First-principles data

| Crystal | Space group | System | Functional | Remark | Result |
|---|---|---|---|---|---|
| gas-phase dissociative ionization e⁻ + TaCl3(OiPr) → TaCl3 + OiPr⁺ (rearranged) + 2 e⁻ | - | - | r2SCAN-D4//ωB97X-D3(BJ) | not checked against measurements; a ground state's spin is unsure | thermochemical threshold energy at 0 K 10.25 eV |
| amorphous HfO2 film surface with an areal OH density of 6.7/nm² | - | reaction O-H* + Hf(NMe2)4 → O-Hf(NMe2)3* + HNMe2 (Hf(NMe2)4 = tetrakis(dimethylamido)hafnium) at a full inhibitor layer of (diethylamino)trimethylsilane (bound by SiMe3(NEt2) + H* → SiC3H9* + C4H11N; 2.5 per nm²), less one molecule per cell,, 1.19 nm² supercell, gas pressure 10 Pa | transition-state theory on r2SCAN+rVV10 | not checked against measurements; from a constrained structure, not a true saddle; one patch of a glass that a learned potential made; the top may be a constrained point on the way into the layer; with estimated vibrations | Arrhenius activation energy of the reaction from the adsorbed state (250 °C) 0.21 eV; log10 of the prefactor of the reaction from the adsorbed state in s⁻¹ (250 °C) 12.1; log10 of the rate constant of the reaction from the adsorbed state in s⁻¹ (250 °C) 10.0; log10 of the reverse rate constant in s⁻¹ (250 °C) 11.3; log10 of the reaction probability per collision (250 °C) -0.4 |
| gas-phase reaction GeF4(OMe2) → GeF4 + Me2O | - | - | PBE0-D3(BJ) | not checked against measurements | bond dissociation enthalpy at 298 K 36.5 kJ/mol; reaction entropy at 298 K and 1 bar 145 J/(mol K) |
| Co2 cluster on Cu(111) | - | best structure from the search, no reaction with the substrate | r2SCAN+rVV10 | this method missed its lab check; the reference is hcp Co, though this method puts fcc lower | energy per atom relative to the bulk metal 1.57 eV |
| antipolar o-ZrO2 (001) film (Pbca, freestanding, 8 cation layers thick) | - | indices based on a 10.1 × 5.3 × 5.1 Å unit cell, bare surfaces | r2SCAN+rVV10 | not checked against measurements | effective coordination number in cation layer 1 (counted from the surface, mean of both faces) 4.9; effective coordination number in cation layer 2 (counted from the surface, mean of both faces) 6.7; effective coordination number in cation layer 3 (counted from the surface, mean of both faces) 6.8; effective coordination number in cation layer 4 (counted from the surface, mean of both faces) 6.8 |
| H interstitial in an amorphous Ga-Zn mixed oxide (Ga:Zn = 5:1 by moles of metal) | - | E_F at the CBM, referenced to ½H2 | HSE06 | a learned potential made the glass; not checked against measurements; some of its traps are shallow in r2SCAN, and may ionise in a larger cell | standard deviation over sites of the formation energy (charge -1) 0.30 eV |
| Si(100)-(2×1) fully terminated by H–Si–Si–NH2 dimers, all oriented the same way along the row | - | reaction N-H* + AlMe3 → N-AlMe2* + CH4 (first ligand exchange), 1.18 nm² surface cell | rev-vdW-DF2//r2SCAN+rVV10 | not checked against measurements | adsorption energy before reaction (negative if bound) -1.28 eV; reaction energy (from the separated reactants to the separated products) -1.23 eV; reaction energy (from the separated reactants to the separated products, at the best site found) -2.03 eV; reaction energy (from the separated reactants to the adsorbed products, before desorption) -1.41 eV; desorption energy of the gaseous product 0.18 eV |
| Ru(0001) slab with H adatoms in threefold fcc sites at full monolayer coverage | - | C atom (bonded to 3 H and C; one of 2 alike) of intact adsorbed 3-hexyne, surface coverage 0.99 nm⁻² | RPBE ΔSCF on r2SCAN+rVV10 geometries | its lab check passed, but had no case like this; at best metastable, as a reacted form is lower; a bond of the surface opens | core-level C 1s binding energy (from the Fermi level, calibrated to one measured line) 284.64 eV |
| amorphous In-Ga-Zn-O (In:Ga:Zn = 2:1:1) | - | O atom (bonded to 2 In, 1 Ga and 1 Zn at 1.83 to 2.31 Å), pristine structure from quench run 3 | r2SCAN | such values missed their lab check; a learned potential made the glass | quadrupole coupling C_Q of ¹⁷O 3.05 MHz; field-gradient asymmetry η 0.89 |
| gas-phase dissociative ionization e⁻ + CH2=CMeCOOMe → CH3C(CH2)C(O)OCH2⁺ + H + 2 e⁻ | - | parent molecule: methyl methacrylate | r2SCAN-D4//ωB97X-D3(BJ) | - | thermochemical threshold energy at 0 K 11.13 eV |
| Si2N2O | Cmc21 | interstitial Sn, in the lowest form on its migration path | r2SCAN | not checked against measurements | lowest principal value of the elastic dipole (positive if it expands the crystal) (charge 0) 8.8 eV; middle principal value of the elastic dipole (positive if it expands the crystal) (charge 0) 13.1 eV; highest principal value of the elastic dipole (positive if it expands the crystal) (charge 0) 17.1 eV |
| amorphous SiO2 film surface with an areal OH density of 4.1/nm² | - | HfCl4 adsorbed on a full inhibitor layer of trimethoxy(phenyl)silane (bound by SiPh(OMe)3 + H* → SiC8H11O2* + CH4O; 2.1 per nm²), less one molecule per cell,, 1.45 nm² surface unit cell | rev-vdW-DF2//r2SCAN+rVV10 | not checked against measurements; one patch of a glass that a learned potential made; the reference layer relaxed to a lower form; the slab has a lower form | molecular adsorption energy (negative if bound) -1.14 eV |
| isolated neutral V–Zr diatomic system | - | lowest electronic state found, unrestricted calculation | scalar-relativistic r2SCAN | - | expectation value of S² (0.25 Å apart) 0.76; expectation value of S² (0.3 Å apart) 3.76; expectation value of S² (0.35 Å apart) 8.75; expectation value of S² (0.4 Å apart) 8.75; expectation value of S² (0.45 Å apart) 0.76; expectation value of S² (0.5 Å apart) 0.76 |
| Mo | Im-3m | solute Ru on the (110) surface, unreconstructed, with the step along [1-11], on the vicinal (5 4 -1) surface with terraces 11.5 Å wide, one Ru per 8.1 Å of step, with Ru in place of a step-edge Mo atom | r2SCAN+rVV10 on rescaled PBEsol geometries | - | magnetic moment of Ru 0.0 μB |
| WCl4(OH)⁺ formation from gas-phase WCl5(OH) (e⁻ + WCl5(OH) → WCl4(OH)⁺ + Cl + 2e⁻) | - | - | B2GP-PLYP-D3(BJ)//ωB97X-D3(BJ) | not checked against measurements | thermochemical threshold energy at 0 K 10.45 eV |
| hafnium zirconate | P2_1 | B_Zr, ordered alloy | r2SCAN | - | distance from the B atom to its nearest neighbour, O (charge +3) 1.46 Å; displacement of the B atom from the lattice site (charge +3) 0.88 Å; distance from the B atom to its nearest neighbour, O (charge 0) 1.37 Å; displacement of the B atom from the lattice site (charge 0) 1.25 Å; distance from the B atom to its nearest neighbour, O (charge -1) 1.37 Å; displacement of the B atom from the lattice site (charge -1) 1.25 Å |
| cubic diamond (carbon) | - | F_C, charge 0, spin 3/2, about C3v symmetry, nucleus: F with 1 C at 1.35 Å, part of the defect, 2.02 Å from the atom with the most spin | HSE06 | a state with opposed spins is lower; not HSE06's ground state; in a test radical the isotropic part was over 25% off the all-electron value | isotropic ¹⁹F hyperfine coupling a 969 MHz; axial ¹⁹F hyperfine coupling b (A∥ = a + 2b) -30.1 MHz |
| O-covered W(110) at a coverage of 28.3 O atoms/nm², starting from the clean surface | - | reaction H2O(g) → O(surface) + H2(g), surface unit cell of 0.85 nm² | rev-vdW-DF2//r2SCAN+rVV10 | r2SCAN+rVV10 missed its lab check; a rebuilt layer, which a real surface needn't reach | mean reaction energy (from zero up to this coverage) -0.96 eV |
| cubic diindium trioxide | - | Ge_In, S6 site of the In sublattice, net charge +1 | PBEsol | - | distance from Ge to O (the 6 nearest O) 1.97 Å; stretching force constant between Ge and O (the 6 nearest O) 3.4 eV/Å² |
| β-gallium sesquioxide | C2/m | Be_Ga, lowest-energy configuration for each charge state | HSE06 | the supercell may bias an open shell's anisotropy; not checked against measurements | slope of the formation energy with tensile biaxial strain in the (001) plane (charge 0) 139 meV/%; slope of the formation energy with tensile strain under uniaxial stress along [100] (charge 0) 27 meV/% |
| amorphous Al2O3 surface model (OH coverage = 7.2 nm⁻²) | - | band of the rock of CH3 bonded to Si (the higher in wavenumber of 2 such; 3 modes per cell) at the reacting site after the step O-H* + SiMe3(NMe2) → O-SiMe3* + HNMe2, 1.1 nm² supercell | r2SCAN+rVV10 | one small patch, and a learned potential made the glass; the product may have lower forms | share of the named motion in the band 79 % |
| amorphous InGaZnO4 | - | Ga atom (with a share of the trapped electrons; neighbours O at 1.86, 1.87 and 1.99 Å; nearest metal Zn at 2.34 Å; 3.66 Å from the defect) at interstitial H (charge -1; as a hydroxyl; nearest metals Zn at 2.4 Å, Zn at 2.5 Å, Zn at 2.6 Å, In at 2.6 Å and Ga at 2.8 Å) | LAK ΔSCF on r2SCAN geometries | not checked against measurements; a learned potential made the glass; it may ionize in a larger cell; metals trap two of the electrons, and in HSE06 such forms are almost never as stable as charge +1; without the cell's charged background, about 0.2 eV higher per unit of positive charge | core-level Ga 2p binding-energy shift (relative to its element's mean in the defect-free film) -0.78 eV |
| amorphous InGaO_x (In/Ga = 1/1) | - | In atom (with a share of the trapped electrons; neighbours O at 2.14, 2.16, 2.30, 2.31 and 2.38 Å; nearest metal In at 3.02 Å; 3.11 Å from the defect) at interstitial H (charge -1; as a hydroxyl; nearest metals Ga at 2.4 Å, Ga at 2.4 Å, Ga at 2.6 Å, In at 2.9 Å and In at 3.1 Å) | LAK on r2SCAN geometries | such values missed their lab check, which had only other elements; a learned potential made the glass; it may ionize in a larger cell; metals trap two of the electrons, and in HSE06 such forms are almost never as stable as charge +1; includes a lasting rearrangement of the glass | quadrupole coupling C_Q of ¹¹⁵In -225 MHz; field-gradient asymmetry η 0.55 |
| gas-phase dissociation ZnCl2(NMe3)⁻ → ZnCl(NMe3)⁻ (as loosely held pieces) + Cl | - | - | ωB97M-V//ωB97X-D3(BJ) | not checked against measurements | dissociation energy at 0 K 3.54 eV |
| SiO2 on the polar faces of 4H-SiC | - | interstitial H (charge +1; 0.6 Å into the amorphous SiO2 from the interface at the Si face (0001) of 4H-SiC; nearest its centre are H at 0.0 Å, Si at 1.5 Å and H at 1.9 Å) in a stack | PBEsol on HSE06 geometries | atoms' shifts narrowly missed their lab check; one small model of the interface | initial-state Si 2p binding-energy shift caused by the defect (one atom 1.5 Å from the defect's centre) 0.21 eV; initial-state Si 2p binding-energy shift caused by the defect (one atom 2.6 Å from the defect's centre) 0.37 eV; initial-state C 1s binding-energy shift caused by the defect (one atom 2.6 Å from the defect's centre) 1.25 eV; initial-state O 1s binding-energy shift caused by the defect (mean over 2 atoms 2.7 Å from the defect's centre) 0.32 eV; initial-state C 1s binding-energy shift caused by the defect (mean over 2 atoms 2.7 Å from the defect's centre, the lower in value of 2 sorts there) 0.17 eV; initial-state C 1s binding-energy shift caused by the defect (one atom 2.7 Å from the defect's centre, the higher in value of 2 sorts there) 2.93 eV |
| gas-phase dissociation SiMe2(SiMe3) → SiMe2 + SiMe3 | - | - | r2SCAN-D4//ωB97X-D3(BJ) | not checked against measurements | bond dissociation energy at 0 K 2.51 eV |
| NH3(a) + F(a) → NH2(a) + HF(a) on CsCl-type RuSi(110) (Ru/Si-terminated) | - | - | r2SCAN+rVV10//rev-vdW-DF2 | not checked against measurements | reaction energy (each species adsorbed separately) 1.41 eV |
| adatom of H on free-standing monolayer MoS2 (2H) under 4% biaxial tension | - | - | r2SCAN+rVV10 | depends on the cell's size; not checked against measurements | binding energy of the free neutral atom to the sheet (positive if bound) 1.17 eV |
| thiophene adsorbed on bare CoSi2(111), ending in a Si-Co-Si trilayer | - | adsorbed without dissociation, 0.91/nm² | vdW-DF2 | not checked against measurements | adsorption energy (negative if bound) -0.15 eV |
| gas-phase dissociation GaH3(NCMe) → GaH2(NCMe) + H | - | NCMe: acetonitrile | PBE0-D3(BJ)//ωB97X-D3(BJ) | not checked against measurements | bond dissociation energy at 0 K 3.33 eV |
| zinc blende cadmium monosulfide | F-43m | Ru_i | r2SCAN with HSE06 band edges | a lower state may be missing; a further charge may be stable; a charge may not be stable | highest stable charge 3 e |
| wurtzite AlN | P63mc | Si on Al's site next to a vacancy of N, in its lowest form at each charge | HSE06 | not checked against measurements | change in formation energy at a hydrostatic volume change of -1.5% (charge +1, Fermi level at the valence band top) -55 meV; change in formation energy at a hydrostatic volume change of +1.5% (charge +1, Fermi level at the valence band top) 44 meV; change in formation energy at -2% biaxial strain in the (001) plane (charge +1, Fermi level at the valence band top) -297 meV; change in formation energy at +2% biaxial strain in the (001) plane (charge +1, Fermi level at the valence band top) 178 meV; change in formation energy at -1% strain under uniaxial stress along [100] in the most favourable orientation (charge +1, Fermi level at the valence band top) -104 meV; change in formation energy at +1% strain under uniaxial stress along [100] in the most favourable orientation (charge +1, Fermi level at the valence band top) 5 meV |